First-principles data

Within r²SCAN, t-ZrO2:Sr (P42/nmc) with 6.25% Sr on the cation sublattice and 3.12% charge-compensating V_O on the O sublattice (epitaxially strained to the (111) plane of the polar phase at +2% biaxial strain, in its own lowest-energy orientation, single Zr30Sr2O62 SQS) (remark: not checked against measurements; the tetragonal cell is distorted, and is tetragonal only on average) is found to have a min(a_pc, b_pc, c_pc) of 5.155 Å, an intermediate edge length of the pseudocubic cell of 5.176 Å and a length of the longest pseudocubic cell edge of 5.277 Å.

Within LDA, Sc-substituted polar orthorhombic Hf0.5Zr0.5O2 with Sc on 6.25% of cation sites and 1.56% of the O sites vacant to compensate it (epitaxially strained to the (111) plane of the polar phase at -1% biaxial strain, in its own lowest-energy orientation, single Hf15Zr15Sc2O63 SQS) (remark: not checked against measurements) is found to have a min(a_pc, b_pc, c_pc) of 4.983 Å, an intermediate edge length of the pseudocubic cell of 5.011 Å and a length of the longest pseudocubic cell edge of 5.161 Å.

Within LDA, tetragonal (P42/nmc) ZrO2 with N on 3.12% of the anion sites and H on 3.12% of the anion sites (stress-free, Zr32O60N2H2 cell) (remark: not checked against measurements) is found to have a min(a_pc, b_pc, c_pc) of 5.028 Å, an intermediate edge length of the pseudocubic cell of 5.034 Å and a length of the longest pseudocubic cell edge of 5.094 Å.

Within r2SCAN+rVV10, antipolar Pbca-HfO2 with 6.25% of the host cations replaced by silicon (epitaxially strained to the (111) plane of the polar phase at +1% biaxial strain, in its own lowest-energy orientation, single Hf30Si2O64 SQS) (remark: not checked against measurements) is found to have a min(a_pc, b_pc, c_pc) of 5.015 Å, an intermediate edge length of the pseudocubic cell of 5.056 Å and a length of the longest pseudocubic cell edge of 5.216 Å.

Within LDA, Al-substituted polar orthorhombic ZrO2 with Al on 6.25% of cation sites and 1.56% of the O sites vacant to compensate it (epitaxially strained to the (111) plane of the polar phase at +1% biaxial strain, in its own lowest-energy orientation, single Zr30Al2O63 SQS) (remark: not checked against measurements) is found to have a min(a_pc, b_pc, c_pc) of 5.013 Å, an intermediate edge length of the pseudocubic cell of 5.022 Å and a length of the longest pseudocubic cell edge of 5.216 Å.

Within GGA-PBEsol, HfO2 (Pbcn, SG 60) with aluminum at 6.25% of cation sites, charge neutrality being kept by oxygen vacancies at 1.56% of oxygen sites (epitaxially strained to the (001) plane of the polar phase at -2% biaxial strain, in its own lowest-energy orientation, single Hf30Al2O63 SQS) (remark: not checked against measurements) is found to have a min(a_pc, b_pc, c_pc) of 4.898 Å, an intermediate edge length of the pseudocubic cell of 5.114 Å and a length of the longest pseudocubic cell edge of 5.671 Å.

Within r2SCAN+rVV10, nitrogen-doped Hf0.5Zr0.5O2, monoclinic P21/c polymorph, 3.12% anion-site substitution, 1.56% of O sites vacant as compensation (epitaxially strained to the (001) plane of the polar phase at +2% biaxial strain, in its own lowest-energy orientation, single Hf16Zr16O61N2 SQS) (remark: not checked against measurements) is found to have a min(a_pc, b_pc, c_pc) of 5.141 Å, an intermediate edge length of the pseudocubic cell of 5.142 Å and a length of the longest pseudocubic cell edge of 5.352 Å.

t-Hf0.5Zr0.5O2:Al (P42/nmc) with 6.25% Al on the cation sublattice and 1.56% charge-compensating V_O on the O sublattice (epitaxially strained to the (111) plane of the polar phase at -3% biaxial strain, in its own lowest-energy orientation, single Hf15Zr15Al2O63 SQS) was studied in LDA (remark: not checked against measurements; the tetragonal cell is distorted, and is tetragonal only on average), where its min(a_pc, b_pc, c_pc) equals 4.989 Å, its intermediate edge length of the pseudocubic cell equals 5.002 Å and its length of the longest pseudocubic cell edge equals 5.130 Å.

Y/Nb co-substituted HfO2 (monoclinic, P21/c) with cation fractions of 12.5% and 12.5%, respectively (fully relaxed, single Hf24Y4Nb4O64 SQS) was studied in LDA (remark: not checked against measurements), where its min(a_pc, b_pc, c_pc) equals 5.065 Å, its intermediate edge length of the pseudocubic cell equals 5.166 Å and its length of the longest pseudocubic cell edge equals 5.220 Å.

Within r²SCAN, antipolar orthorhombic Pbca HfO2 (in-plane cell vectors of the polar phase's (111) plane scaled by -1% biaxial strain, own orientation of lowest energy) (remark: not checked against measurements) is found to have a min(a_pc, b_pc, c_pc) of 4.994 Å, an intermediate edge length of the pseudocubic cell of 5.044 Å and a length of the longest pseudocubic cell edge of 5.215 Å.

Within LDA, Sc/Ta co-substituted Hf0.5Zr0.5O2 (monoclinic, P21/c) with cation fractions of 3.12% and 3.12%, respectively (fully relaxed, single Hf15Zr15ScTaO64 SQS) (remark: not checked against measurements) is found to have a min(a_pc, b_pc, c_pc) of 5.060 Å, an intermediate edge length of the pseudocubic cell of 5.154 Å and a length of the longest pseudocubic cell edge of 5.221 Å.

antipolar orthorhombic (Pbca) Hf0.5Zr0.5O2 with uncompensated vacancies on 3.12% of the O sites (stress-free, one quasi-random Hf16Zr16O62 cell) was studied in GGA-PBEsol (remark: not checked against measurements), where its min(a_pc, b_pc, c_pc) equals 5.008 Å, its intermediate edge length of the pseudocubic cell equals 5.039 Å and its length of the longest pseudocubic cell edge equals 5.232 Å.

Within LDA, P21/c Hf0.5Zr0.5O2 with 18.8% of the cations replaced by Nd, charge-balanced by O vacancies at 4.69% site concentration (fully relaxed, single Hf13Zr13Nd6O61 SQS) (remark: not checked against measurements; a more distorted form of the stress-free monoclinic phase is lower) is found to have a min(a_pc, b_pc, c_pc) of 5.177 Å, an intermediate edge length of the pseudocubic cell of 5.191 Å and a length of the longest pseudocubic cell edge of 5.302 Å.

Within r2SCAN+rVV10, t-phase ZrO2 (P42/nmc) doped with 3.12% Sc (cation-site basis) and 1.56% Cl (anion-site basis) (fully relaxed, single Zr31ScO63Cl SQS) (remark: not checked against measurements) is found to have a min(a_pc, b_pc, c_pc) of 5.104 Å, an intermediate edge length of the pseudocubic cell of 5.104 Å and a length of the longest pseudocubic cell edge of 5.247 Å.

monoclinic (P21/c) Hf0.5Zr0.5O2 with Y on 6.25% of the cation sites and Ta on 6.25% of the cation sites (clamped to the polar phase's (001) plane at 0% biaxial strain, in its own lowest orientation, one quasi-random Hf14Zr14Y2Ta2O64 cell) was studied in r²SCAN (remark: not checked against measurements), where its min(a_pc, b_pc, c_pc) equals 5.061 Å, its intermediate edge length of the pseudocubic cell equals 5.273 Å and its length of the longest pseudocubic cell edge equals 5.297 Å.

P42/nmc tetragonal ZrO2 containing 3.12% indium and 3.12% niobium on the metal sites (fully relaxed, single Zr30InNbO64 SQS) was studied in r²SCAN (remark: not checked against measurements), where its min(a_pc, b_pc, c_pc) equals 5.092 Å, its intermediate edge length of the pseudocubic cell equals 5.093 Å and its length of the longest pseudocubic cell edge equals 5.238 Å.